DFT results

Calculations on IrAl (CsCl prototype), Σ3 (112)[11̄0] symmetric tilt grain boundary, Mo on Ir site (solute coverage of one atom per 0.88 nm²) with r2SCAN (remark: not checked against measurements) yield a segregation energy at the most stable site, relative to a substitutional site in bulk IrAl (negative = favorable segregation) of 0.15 eV.